1. clean Rh(111), C atom (bonded to H and 2 O) of intact adsorbed HCOOH, adsorbed at an areal density of 1.01/nm²: r²SCAN on r²SCAN+rVV10 geometries (remark: at best metastable, as a reacted form is lower) ground-state partial charge on C from Bader analysis 1.61 e, final-state partial charge on C from Bader analysis, including the charge of the core hole 0.38 e, number of electrons gained by the adsorbate on core-hole formation from Bader analysis, which overestimates the charge transfer 0.91
2. D022 HfGa₃ (space group I4/mmm, no. 139), single-crystalline, (001) top surface, in-plane current with I ⟂ [100], specularity parameter p = 0 at all surfaces: r²SCAN + a Boltzmann size-effect model (remark: not checked against measurements; its bulk resistivity comes from a calculation that missed its lab check) film resistivity ρ at t = 5 nm, T = 295 K 21.3 μΩ cm, film resistivity ρ at t = 10 nm, T = 295 K 16.5 μΩ cm, film resistivity ρ at t = 20 nm, T = 295 K 13.8 μΩ cm
3. β-Ga2O3 (space group C2/m), Re on Ga's site, in its lowest form at each charge: DD-r²SCAN (remark: the supercell may bias an open shell's anisotropy; not checked against measurements) lowest principal value of the elastic dipole tensor for q = +1, EF = E_VBM (positive = expansive) 4.6 eV, middle principal elastic dipole moment at charge +1, Fermi level at VBM (sign convention: positive expands the crystal) 6.9 eV, largest principal elastic dipole component, q = +1, Fermi level referenced to and set at the VBM (positive sign for lattice dilation) 7.2 eV
4. Ruddlesden-Popper form of Sr₂TiO₄, (001) epilayer, in-plane strain +0.5%, space group I4/mmm, Ruddlesden-Popper prototype axes a ≤ b, monodomain, strain clamped, T = 0 K: r²SCAN+rVV10 with PBEsol's Born charges and ε∞ (remark: this method missed its lab check) mean static dielectric constant ε0 65.7, static k value in the film thickness direction 18.4, static dielectric constant along a 89.3, static relative permittivity along the b axis 89.3, zero-frequency relative permittivity for E ∥ c 18.4
5. amorphous indium gallium zinc oxide with an atomic ratio of In:Ga:Zn = 4:2:3, O atom (bonded to 3 In and 1 Zn; 2.47 Å from the defect) at interstitial H (charge -1; as H on metal; nearest metals Ga at 1.8 Å, In at 1.8 Å, Zn at 2.5 Å, In at 2.8 Å and Ga at 2.8 Å): HSE06 on r²SCAN geometries (remark: such values missed their lab check; a learned potential made the glass; usually not the lowest form at this charge) ¹⁷O C_Q 1.69 MHz
6. a-InGaZnO₄ (low density, 4.75 g/cc), O atom (bonded to 2 In and 1 Zn at 1.89 to 2.23 Å), quenched sample no. 6, free of defects: HSE06 on r²SCAN geometries (remark: such values missed their lab check; a learned potential made the glass) ¹⁷O C_Q 5.23 MHz
7. a-Si₃N₄ surface bearing 4.3 NH₂ groups and 4.3 NH groups per nm², reaction Ru(PhEt)(Et-chd) → Ru(PhEt)* + Et-chd (Ru(PhEt)(Et-chd) = (1-ethyl-1,4-cyclohexadiene)(ethylbenzene)ruthenium) at a full inhibitor layer of acetylacetone (enol) (bound by Hacac + NH2* → C5H7O2* + NH3; 3.4 per nm²), less one molecule per cell,, 1.16 nm² periodic slab, gas held at 10 Pa: transition-state theory on r²SCAN+rVV10 (remark: not checked against measurements; from a constrained structure, not a true saddle; its edge-sharing tetrahedra may be unusually reactive; one patch of a glass that a learned potential made; the slab has a lower form; with estimated vibrations) log10 of the net rate per site in s⁻¹ at 150 °C, for this reaction in the absence of competing ones -21.4, log10 of the net rate per site in s⁻¹ at 250 °C, for this reaction in the absence of competing ones -16.3, log10 of the net rate per site in s⁻¹ at 350 °C, for this reaction in the absence of competing ones -12.8
8. As in place of one Si atom in the top plane of the Co/Si-terminated CoSi(100) surface: BEEF-vdW on rescaled rev-vdW-DF2 geometries (remark: the same calculation in rev-vdW-DF2 missed its lab check on pure metals; the clean slab may be magnetic) reaction energy of As-for-Si substitution by AsH₃ gas, with 3/2 H₂(g) and solid Si as by-products -0.81 eV
9. clean Ru(0001), reaction TiCl4 → TiCl3* + Cl* at a full inhibitor layer of bis(dimethylamino)dimethylsilane (bound by SiMe2(NMe2)2 → SiC6H17N2* + ½ H2; 1.9 per nm²), less one molecule per cell,, 1.57 nm² periodic slab, gas held at 10 Pa: transition-state theory on r²SCAN+rVV10 (remark: not checked against measurements; the product can fall back, so it assumes a further step that takes 1 s; with estimated vibrations) log10 of the net rate per site in s⁻¹ at 150 °C, for this reaction in the absence of competing ones 2.1, log10 of the net rate per site in s⁻¹ at 250 °C, for this reaction in the absence of competing ones 1.9, log10 of the net rate per site in s⁻¹ at 350 °C, for this reaction in the absence of competing ones 1.7
10. BBr₃* → BBr₂* + Br* on W(110): rev-vdW-DF2 (remark: not checked against measurements) reaction energy with each species adsorbed separately -2.84 eV
11. conversion of NH₂OH + Ti(OH)₃(OTi(OH)₃) to Ti(OH)₃(ONH₂) + Ti(OH)₄ in water, non-ionized species at 1 mol·L⁻¹ in pure water, solvent not modeled explicitly: LC-ωPBE-D3(BJ)/SMD//B3LYP-D4 (remark: checked against only a few measurements) Gibbs free energy of reaction at 25 °C -16.1 kJ mol⁻¹
12. amorphous indium gallium zinc oxide with an atomic ratio of In:Ga:Zn = 10:1:1, O atom (bonded to 4 In; 2.88 Å from the defect) at interstitial H (charge +1; as a hydroxyl; nearest metals In at 2.6 Å, In at 2.7 Å, In at 2.8 Å, Ga at 3.0 Å and In at 3.2 Å): HSE06 on r²SCAN geometries (remark: such values missed their lab check; a learned potential made the glass) ¹⁷O C_Q 3.38 MHz
13. amorphous HfO2 with 6.7 OH per nm², reaction O-H* + SiMe2(nBu)(NMe2) → O-SiMe2(nBu)* + HNMe2 (SiMe2(nBu)(NMe2) = butyl(dimethylamino)dimethylsilane), 1.19 nm² cell: r²SCAN+rVV10 (remark: one patch of a glass that a learned potential made) dTS(H–N) of the bond formed in the reaction 1.03 Å, dTS(Si–O) of the bond formed in the reaction 2.43 Å, O–H separation at the saddle point for the bond that breaks 1.95 Å, Si–N separation at the saddle point for the bond that breaks 1.92 Å, lower bound on the saddle-point imaginary frequency 80 cm⁻¹, ZPE(TS) − ZPE(separated reactants) 0.16 eV
14. SiCl₃CH₃_ads on copper (111): rev-vdW-DF2 change in zero-point vibrational energy (ZPVE) upon adsorption 0.01 eV, Bader net charge Q_ads -0.04 e, work function shift on adsorption at 1 adsorbate per 0.9 nm² -0.30 eV, highest harmonic vibrational frequency of the adsorbate 3038 cm⁻¹
15. dissociative (e,2e) ionization of gas-phase MoH(CO)₃ to CO⁺ and neutral MoH(CO)₂: r²SCAN-D4//ωB97X-D3(BJ) (remark: not checked against measurements) thermochemical threshold at 0 K 15.57 eV
16. 2H-MoS₂ (monolayer, free-standing), defect: NH₃_S: dielectric-dependent range-separated hybrid r²SCAN (remark: such values missed their lab check) double donor level (+2/+1) above Ev -0.14 eV, double donor level (+2/+1) below Ec 2.89 eV, (+2/+1) transition level referenced to vacuum -6.80 eV
17. gaseous Ta(NtBu)H(NEtMe)2: PBE0-D3(BJ) dipole moment 2.88 D, highest occupied molecular orbital eigenvalue, ε_HOMO -6.35 eV, calculated HOMO-LUMO energy gap 6.03 eV, zero point energy 928.3 kJ mol⁻¹, S°_298 623 J/(mol K), harmonic wavenumber of the most intense infrared absorption 1349 cm⁻¹
18. La,Ce-codoped t-ZrO₂ (P42/nmc) with 12.5% La and 6.25% Ce on the cation sublattice and 3.12% of O sites vacant for charge compensation, σ = 0, single SQS configuration, Zr₂₆La₄Ce₂O₆₂: HSE06 hybrid DFT (remark: not checked against measurements; the tetragonal cell is distorted, and is tetragonal only on average) ε∞ (mean) 4.66
19. gas-phase abstraction MoH2Cp2 + OH → MoHCp2 + H2O: PBE0-D3(BJ)//ωB97X-D3(BJ) (remark: the same calculation in ωB97M-V missed its lab check on transition metals' reaction enthalpies) ΔHr(T = 298 K) -206.7 kJ mol⁻¹
20. Ca3Ag8 (space group Im-3m), r2SCAN structure: LAK resistivity–mean free path product, constant-λ approximation 19.5 ×10⁻¹⁶ Ω m²
21. transition state for protolytic elimination of CH₄ from Al(CH₃)₃ + CH₃CH(CH₃)OH to form Al(CH₃CH(CH₃)O)(CH₃)₂ in the gas phase, via the spin-singlet route: ωB97X-D3(BJ) bond-breaking Al···C distance 2.14 Å, Mayer bond order (MBO) of the Al–C bond being broken 0.66, bond-breaking H···O distance 1.19 Å, Mayer bond order (MBO) of the H–O bond being broken 0.47, distance between the Al and O atoms of the bond being made 1.88 Å, Mayer bond order (MBO) of the Al–O bond being formed 0.60
22. Mg and Zr co-doped wurtzite GaN (25% and 25% of cation sites, respectively), σ = 0, single SQS configuration, Ga₂₄Mg₁₂Zr₁₂N₄₈: HSE06 hybrid DFT (remark: this method missed its lab check) calculated band gap (counting any defect levels) 2.98 eV
23. Ta substituting for B in free-standing single-layer h-BN: HSE06 hybrid DFT (remark: depends on the cell's size; not checked against measurements) formation energy of the neutral defect with respect to body-centered cubic tantalum and α-boron 6.43 eV
24. substitutional F at the O site in a-InGaZnO with In:Ga:Zn = 3:1:2, O site, originally CN = 3 with r(O–Zn) = 1.93, 1.94 Å and r(O–In) = 2.05 Å, EC − EF = 0, w.r.t. ½F₂ and ½O₂: HISS (remark: a learned potential made the glass; not checked against measurements; one site in one model) energy required to form the defect in charge state +1 -0.76 eV, energy required to form the defect in charge state -1 0.81 eV